First-principles data

glassy Ge$_{28}$Se$_{72}$ was studied in r2SCAN with HSE06's shift (remark: a learned potential made the glass; this method failed a lab check: Tauc gap, between like materials), where its calculated Tauc band gap equals 1.76 eV.